Relaxed structures from a DFT study of Be on Al's site at the Al core of the 90° Shockley partial in AlAs (F-43m)

They can include metastable forms and reference structures, such as a clean host or a free molecule. Learned potentials proposed many of the starting structures, and made any amorphous part.

The defect in the dipole's cell (Al287As288Be, net moment 1 μB), relaxed in r2SCAN:
576
Lattice="19.6482 -19.728 0.0167 22.0094 19.728 -0.0284 0 0 16.0645" pbc="T T T"
As 15.683 -13.556 0.014
Al 18.009 -12.735 0.011
As 10.989 -10.27 0.023
As 17.978 -10.27 0.01
Al 20.301 -9.452 0.006
As 20.338 -6.988 0.008
Al 15.713 -6.15 0.003
Al 22.658 -6.162 0.001
Al 29.54 -6.214 0.013
Al 8.608 -6.131 0.011
As 36.281 -3.788 -0.005
As 15.843 -3.689 -0.001
As 22.787 -3.698 -0.002
As 29.606 -3.749 0.002
Al 3.834 -2.865 0.009
Al 18.206 -2.868 0.003
As 3.538 -0.408 0.019
Al 1.178 0.422 0.002
As 35.485 2.832 0.016
As 21.192 2.878 -0.005
As 14.417 3.026 0.005
Al 23.526 3.715 -0.011
Al 37.809 3.707 -0.007
Al 9.878 3.804 -0.007
Al 16.703 3.772 0.009
As 30.654 6.112 0.028
As 16.759 6.211 0.009
As 23.636 6.174 -0.003
Al 12.168 7.002 -0.006
Al 19.058 7.014 0.002
Al 25.968 6.987 0
Al 32.992 6.966 0.003
As 12.158 9.435 -0.01
As 19.069 9.465 0.006
As 26.001 9.453 -0.002
Al 14.462 10.231 0.025
Al 21.372 10.289 -0.002
Al 28.328 10.275 0.006
As 21.331 12.747 -0.003
As 28.3 12.744 -0.008
Al 16.724 13.495 -0.003
Al 23.639 13.571 -0.009
As 23.532 16.031 -0.017
Al 18.891 16.833 -0.015
Al 30.645 3.627 0.074
As 14.432 12.673 0.061
Al 31.927 -3.018 0.198
Al 13.986 0.631 0.279
As 32.485 -0.61 0.698
Al 11.682 0.625 1.452
As 34.768 -0.61 1.769
As 12.268 -3.593 1.884
As 28.824 -0.473 1.908
Al 24.365 0.427 1.928
As 16.99 -16.843 2.02
Al 19.302 -16.018 2.016
As 19.179 -13.559 2.015
As 26.067 -13.517 1.992
Al 14.479 -12.765 2.023
Al 21.489 -12.739 2.01
As 14.474 -10.279 2.018
As 21.452 -10.279 2.01
As 28.337 -10.268 2
Al 23.759 -9.453 2.007
Al 30.653 -9.516 2.011
Al 9.827 -9.405 2.033
Al 16.811 -9.45 2.019
As 30.642 -7.087 2.009
As 16.851 -6.977 2.024
As 23.787 -6.995 2.006
As 9.839 -6.908 2.02
Al 19.19 -6.161 2.016
Al 26.096 -6.185 2.001
Al 12.192 -6.079 1.965
As 5.04 -3.674 2.028
As 19.323 -3.696 2.021
As 26.189 -3.724 1.991
Al 35.149 -3.041 2.019
Al 21.665 -2.861 2.002
Al 28.498 -2.934 1.997
Al 7.361 -2.796 2.049
Al 14.707 -2.821 1.996
As 22.008 -0.409 1.984
Al 4.663 0.425 2.043
Al 17.547 0.416 2.04
Al 39.342 0.431 1.978
As 4.232 2.868 1.998
As 10.984 2.945 1.959
As 17.774 2.875 2.015
As 24.693 2.877 1.986
Al 34.202 3.579 2.02
Al 20.077 3.712 2.012
Al 27.065 3.675 1.992
Al 6.483 3.768 1.974
Al 13.249 3.816 1.991
As 27.142 6.147 2.002
As 34.15 6.08 2.004
As 13.305 6.245 2.015
As 20.18 6.171 2.011
Al 8.712 7.026 1.972
Al 15.614 7.002 2.019
Al 22.492 7.003 2.008
Al 29.489 6.958 2.039
As 15.616 9.442 2.029
As 29.514 9.446 2.015
As 22.524 9.464 2.009
Al 17.912 10.267 2.017
Al 24.842 10.289 2.007
As 17.868 12.719 2.02
As 24.813 12.754 2.003
Al 20.16 13.555 2.005
Al 27.134 13.588 2.005
As 20.044 16.013 1.997
Al 22.332 16.852 1.986
As 22.028 19.31 1.964
Al 32.935 -6.305 2.111
As 15.272 -0.423 2.08
As 7.045 -0.34 2.13
As 31.764 2.781 2.131
As 32.891 -3.874 2.235
Al 31.065 0.405 2.409
As 11.818 -0.401 3.724
Al 11.194 -2.773 3.944
As 38.124 -0.421 3.925
Al 27.7 0.404 3.887
Al 35.734 0.408 3.927
As 20.446 -16.854 4.027
Al 22.742 -16.024 4.025
As 15.679 -13.567 4.027
As 22.63 -13.568 4.02
Al 18.005 -12.743 4.023
Al 24.924 -12.738 4.016
As 10.99 -10.278 4.035
As 17.979 -10.278 4.022
As 24.882 -10.289 4.016
Al 20.301 -9.458 4.019
Al 27.184 -9.489 4.011
Al 13.315 -9.408 4.021
As 27.179 -7.053 4.012
As 20.338 -6.995 4.019
As 13.336 -6.916 4.005
Al 29.496 -6.338 4.016
Al 22.656 -6.167 4.014
Al 15.695 -6.126 4.033
Al 8.682 -6.015 4.033
As 29.484 -3.922 3.989
As 15.799 -3.657 4.047
As 22.777 -3.706 4.008
As 8.712 -3.494 4.033
Al 3.792 -2.877 4.022
Al 18.183 -2.853 4.029
Al 25.096 -2.881 3.997
As 3.448 -0.425 3.992
As 25.389 -0.425 3.971
Al 1.125 0.42 3.996
Al 20.914 0.423 4.029
As 28.212 2.832 4.021
As 14.334 2.868 3.977
As 21.211 2.876 4.014
As 35.456 2.856 4.011
As 7.569 3.015 3.996
Al 16.632 3.697 4.014
Al 23.543 3.709 4.002
Al 37.798 3.696 3.993
Al 9.862 3.801 3.974
As 9.861 6.24 3.968
As 16.726 6.154 4.024
As 23.651 6.173 4.01
Al 12.159 7.026 4.016
Al 19.029 6.983 4.019
Al 25.983 6.996 4.01
Al 32.992 6.955 4.02
As 19.053 9.439 4.022
As 12.152 9.458 4.017
As 26.025 9.469 4.01
Al 14.466 10.217 4.045
Al 21.356 10.273 4.017
Al 28.356 10.313 4.018
As 21.313 12.732 4.014
As 28.362 12.802 4.007
Al 16.717 13.515 4.036
Al 23.62 13.557 4.007
As 23.499 16.015 3.997
Al 18.873 16.853 3.995
As 36.27 -3.758 4.061
As 18.57 -0.409 4.089
Al 14.108 0.397 4.063
Al 30.624 3.626 4.13
As 30.647 6.11 4.069
As 14.445 12.648 4.082
Al 31.699 -3.046 4.231
Al 8.055 0.617 4.243
As 31.173 -0.627 4.701
Al 10.361 0.613 5.39
As 28.883 -0.631 5.758
As 10.988 2.94 5.945
As 16.958 -16.853 6.033
Al 19.276 -16.028 6.033
As 19.165 -13.567 6.034
As 26.063 -13.524 6.035
Al 14.512 -12.727 6.038
Al 21.477 -12.748 6.031
As 14.49 -10.252 6.027
As 21.441 -10.288 6.031
As 28.335 -10.272 6.019
Al 23.748 -9.466 6.026
Al 30.646 -9.498 6.041
Al 9.829 -9.411 6.043
Al 16.824 -9.443 6.031
As 30.634 -7.066 6.046
As 16.864 -6.978 6.028
As 23.767 -7.011 6.026
As 9.838 -6.914 6.038
Al 19.199 -6.162 6.029
Al 26.077 -6.219 6.024
Al 12.184 -6.066 6.031
As 26.144 -3.767 6.013
As 5.007 -3.708 6.02
As 19.332 -3.702 6.027
As 12.243 -3.575 6.038
Al 28.457 -3.05 5.99
Al 21.672 -2.867 6.022
Al 7.314 -2.812 6.02
As 34.79 -0.457 5.973
As 22.02 -0.419 6.034
Al 4.474 0.412 6.036
Al 24.345 0.434 6.003
Al 39.283 0.417 5.958
As 4.217 2.873 6.02
As 17.748 2.867 6.026
As 24.679 2.883 6.017
Al 13.273 3.735 5.989
Al 20.065 3.698 6.018
Al 27.038 3.694 6.013
Al 6.482 3.758 6.024
As 13.295 6.184 6.006
As 20.173 6.159 6.024
As 27.135 6.16 6.024
As 34.198 6.155 6.026
Al 8.711 7.017 5.983
Al 15.597 6.983 6.032
Al 22.488 6.989 6.017
As 22.518 9.45 6.021
As 29.511 9.457 6.033
Al 17.905 10.255 6.031
Al 24.837 10.272 6.018
As 17.865 12.706 6.038
As 24.8 12.734 6.012
Al 20.151 13.559 6.019
Al 27.118 13.564 6.008
As 20.029 16.02 6.008
Al 22.317 16.855 6.001
As 21.994 19.313 5.965
Al 32.935 -6.289 6.098
Al 35.101 -2.916 6.053
Al 14.657 -2.797 6.073
As 6.748 -0.41 6.06
Al 17.377 0.422 6.085
As 31.938 2.841 6.139
Al 34.277 3.685 6.056
Al 29.48 6.975 6.06
As 15.608 9.427 6.052
As 32.888 -3.859 6.168
As 14.992 -0.351 6.209
Al 32.517 0.44 6.42
As 10.19 -0.404 7.688
Al 10.824 -2.783 7.944
As 25.551 -0.422 7.947
Al 27.949 0.403 7.9
Al 9.873 3.788 7.935
As 20.436 -16.857 8.042
Al 22.733 -16.027 8.042
As 15.68 -13.563 8.048
As 22.631 -13.568 8.039
Al 18.004 -12.739 8.046
Al 24.922 -12.72 8.039
As 17.976 -10.273 8.043
As 24.892 -10.272 8.037
Al 20.298 -9.454 8.04
Al 27.2 -9.475 8.032
Al 13.321 -9.427 8.04
As 20.335 -6.99 8.041
As 27.208 -7.027 8.035
As 13.359 -6.946 8.023
Al 15.712 -6.15 8.04
Al 22.655 -6.164 8.036
Al 8.604 -6.129 8.046
As 29.553 -3.797 8.035
As 36.251 -3.759 8.048
As 8.508 -3.668 8.044
As 15.84 -3.691 8.04
As 22.785 -3.7 8.032
Al 3.804 -2.876 8.033
Al 18.203 -2.871 8.041
Al 25.11 -2.867 8.02
As 38.244 -0.426 7.996
Al 1.09 0.413 8.031
Al 7.897 0.416 8.039
Al 20.882 0.422 8.025
Al 35.9 0.362 8.015
As 28.249 2.848 7.995
As 35.472 2.824 8.048
As 7.629 2.885 8.001
As 21.192 2.874 8.031
As 14.406 3.009 8.022
Al 23.526 3.709 8.025
Al 37.79 3.697 8.028
Al 16.691 3.761 8.034
As 9.854 6.223 7.984
As 16.753 6.201 8.041
As 23.636 6.168 8.03
Al 12.161 6.996 8.009
Al 19.051 7.008 8.033
Al 25.969 6.981 8.033
Al 32.994 6.959 8.041
As 12.155 9.43 8.019
As 26 9.446 8.031
As 19.063 9.458 8.038
Al 21.365 10.284 8.028
Al 28.328 10.27 8.041
As 21.318 12.741 8.026
As 28.297 12.737 8.023
Al 16.705 13.522 8.038
Al 23.625 13.562 8.019
As 23.506 16.019 8.007
Al 18.865 16.844 8.019
As 10.99 -10.274 8.054
Al 29.514 -6.243 8.05
As 3.419 -0.43 8.06
As 18.552 -0.425 8.053
Al 30.648 3.618 8.115
As 30.655 6.107 8.064
Al 14.456 10.235 8.057
As 14.422 12.678 8.098
Al 31.845 -3.008 8.205
Al 13.964 0.614 8.296
As 32.24 -0.638 8.567
Al 11.614 0.66 9.356
As 12.236 -3.547 9.918
As 10.988 2.971 9.928
As 19.175 -13.562 10.05
As 26.073 -13.552 10.032
Al 21.484 -12.742 10.046
As 21.449 -10.282 10.045
As 28.341 -10.291 10.036
Al 23.755 -9.455 10.044
Al 30.653 -9.519 10.041
As 30.644 -7.089 10.042
As 23.781 -6.998 10.042
As 9.84 -6.915 10.048
Al 26.09 -6.191 10.038
Al 12.181 -6.05 9.999
As 26.18 -3.731 10.032
Al 21.666 -2.863 10.038
Al 28.487 -2.938 10.034
Al 14.687 -2.829 10.031
As 28.797 -0.479 9.983
As 34.756 -0.517 9.966
As 22.011 -0.412 10.023
Al 4.604 0.408 10.035
Al 24.37 0.422 9.964
Al 39.335 0.421 10.016
As 4.24 2.863 10.023
As 17.757 2.869 10.047
As 24.695 2.873 10.021
Al 6.515 3.726 10.012
Al 20.066 3.705 10.043
Al 27.068 3.67 10.026
Al 13.252 3.826 9.998
As 27.144 6.142 10.036
As 34.152 6.068 10.041
As 20.174 6.164 10.041
As 13.3 6.251 10.037
Al 8.715 6.997 10.001
Al 15.61 7.005 10.047
Al 22.487 6.997 10.038
As 29.516 9.44 10.05
As 22.519 9.458 10.038
Al 17.908 10.269 10.046
Al 24.837 10.283 10.036
As 17.863 12.72 10.046
As 24.804 12.747 10.031
Al 20.154 13.556 10.035
Al 27.124 13.58 10.031
As 20.036 16.011 10.023
Al 22.322 16.849 10.016
As 22.013 19.305 10.018
As 16.98 -16.85 10.054
Al 19.289 -16.022 10.052
Al 14.477 -12.769 10.058
As 14.474 -10.282 10.05
Al 16.81 -9.452 10.053
Al 9.829 -9.411 10.063
As 16.852 -6.98 10.059
Al 32.928 -6.263 10.14
Al 19.191 -6.163 10.051
As 5.018 -3.686 10.051
As 19.324 -3.699 10.057
Al 35.143 -2.918 10.071
Al 7.331 -2.8 10.079
As 15.204 -0.424 10.137
Al 17.501 0.413 10.09
Al 34.213 3.558 10.065
Al 29.492 6.951 10.075
As 15.612 9.444 10.06
As 32.891 -3.829 10.239
As 6.98 -0.352 10.159
As 31.774 2.758 10.163
Al 31.07 0.375 10.409
As 11.571 -0.332 11.764
Al 27.681 0.411 11.936
Al 35.874 0.402 11.934
Al 24.929 -12.744 12.042
As 24.887 -10.294 12.047
Al 27.189 -9.496 12.041
Al 13.313 -9.407 12.048
As 27.185 -7.058 12.045
As 13.334 -6.911 12.029
Al 29.5 -6.334 12.046
Al 22.655 -6.166 12.048
As 29.494 -3.918 12.024
As 22.778 -3.707 12.045
As 8.693 -3.53 12.046
Al 25.097 -2.883 12.036
Al 11.138 -2.773 11.986
As 3.473 -0.421 12.042
As 25.379 -0.427 12.015
As 38.233 -0.418 12.023
Al 1.145 0.42 12.037
Be 7.442 0.675 12.043
As 7.601 2.861 12.023
As 14.306 2.878 12.005
As 21.205 2.875 12.045
Al 9.864 3.723 11.952
Al 16.621 3.694 12.044
Al 23.539 3.708 12.032
Al 37.804 3.702 12.031
As 9.852 6.175 12.006
As 23.648 6.172 12.04
Al 12.146 7.008 12.04
Al 19.026 6.979 12.047
Al 25.98 6.995 12.039
Al 32.994 6.95 12.049
As 12.144 9.444 12.048
As 19.052 9.435 12.049
As 26.02 9.468 12.041
Al 21.356 10.272 12.046
Al 28.351 10.308 12.049
As 21.315 12.731 12.042
As 28.353 12.796 12.035
Al 23.621 13.558 12.037
As 23.502 16.016 12.026
Al 18.891 16.853 12.034
As 20.453 -16.854 12.057
Al 22.753 -16.031 12.05
As 15.687 -13.562 12.06
As 22.635 -13.573 12.052
Al 18.009 -12.74 12.056
As 10.99 -10.282 12.066
As 17.981 -10.277 12.056
Al 20.302 -9.457 12.053
As 20.339 -6.996 12.053
Al 15.695 -6.128 12.065
Al 8.675 -6.04 12.056
As 36.285 -3.758 12.071
As 15.795 -3.659 12.078
Al 3.795 -2.875 12.051
Al 18.18 -2.856 12.061
As 18.555 -0.411 12.12
Al 13.993 0.417 12.083
Al 20.904 0.422 12.059
As 28.214 2.834 12.058
As 35.481 2.85 12.058
As 30.652 6.095 12.104
As 16.719 6.152 12.053
Al 14.458 10.221 12.072
As 14.442 12.657 12.104
Al 16.718 13.52 12.061
Al 30.635 3.604 12.158
Al 31.713 -3.038 12.25
As 31.207 -0.62 12.772
As 28.896 -0.618 13.792
As 6.98 -0.344 13.949
Al 10.929 0.643 13.861
As 28.344 -10.281 14.048
As 26.161 -3.761 14.048
Al 28.474 -3.035 14.02
Al 7.344 -2.799 14.021
As 34.861 -0.467 13.963
Al 4.608 0.417 14.038
Al 24.333 0.44 14.034
Al 39.372 0.429 14.015
As 4.246 2.87 14.043
As 24.676 2.887 14.048
As 10.993 3.025 14.017
Al 6.517 3.741 14.025
Al 20.061 3.7 14.048
Al 27.034 3.703 14.04
Al 13.318 3.777 14.037
As 13.297 6.211 14.043
Al 8.719 7.004 14.014
Al 22.488 6.993 14.048
Al 24.84 10.281 14.049
As 24.809 12.747 14.043
Al 27.13 13.58 14.039
As 20.052 16.014 14.042
Al 22.34 16.854 14.039
As 22.064 19.314 14.028
As 16.978 -16.847 14.072
Al 19.293 -16.023 14.067
As 19.174 -13.563 14.067
As 26.075 -13.539 14.055
Al 14.515 -12.725 14.065
Al 21.485 -12.745 14.061
As 14.491 -10.252 14.054
As 21.446 -10.285 14.062
Al 23.752 -9.46 14.053
Al 30.65 -9.496 14.073
Al 9.829 -9.415 14.073
Al 16.825 -9.443 14.062
As 30.644 -7.061 14.076
As 16.865 -6.979 14.059
As 23.775 -7.005 14.057
As 9.836 -6.919 14.067
Al 32.946 -6.284 14.127
Al 19.2 -6.163 14.06
Al 26.085 -6.213 14.053
Al 12.183 -6.077 14.056
As 5.029 -3.684 14.051
As 19.332 -3.704 14.057
As 12.24 -3.578 14.055
Al 21.67 -2.867 14.054
Al 35.139 -2.93 14.064
Al 14.654 -2.798 14.101
As 22.015 -0.419 14.06
Al 17.352 0.428 14.105
As 17.739 2.871 14.056
Al 34.295 3.69 14.079
As 20.172 6.162 14.054
As 27.132 6.167 14.055
As 34.2 6.159 14.06
Al 15.607 6.994 14.063
Al 29.479 6.974 14.086
As 15.611 9.436 14.078
As 22.521 9.456 14.052
As 29.51 9.456 14.063
Al 17.912 10.253 14.058
As 17.877 12.7 14.057
Al 20.163 13.556 14.052
As 32.915 -3.846 14.194
As 14.94 -0.339 14.214
As 31.958 2.826 14.185
Al 32.627 0.442 14.463
As 10.21 -0.453 15.879
Al 27.931 0.417 15.913
Al 35.972 0.392 15.942
As 13.363 -6.956 16.045
Al 10.857 -2.856 15.997
Al 25.112 -2.864 16.047
As 25.543 -0.417 15.975
As 38.284 -0.431 16.025
Al 20.883 0.427 16.046
As 7.63 2.914 16.044
As 28.245 2.858 16.023
As 9.86 6.234 16.029
As 20.458 -16.854 16.073
Al 22.753 -16.025 16.067
As 22.642 -13.564 16.067
Al 24.929 -12.71 16.054
As 24.902 -10.259 16.059
Al 27.21 -9.457 16.055
Al 13.323 -9.433 16.067
As 27.23 -7.003 16.062
As 8.516 -3.666 16.064
As 18.558 -0.423 16.057
Al 7.916 0.462 16.055
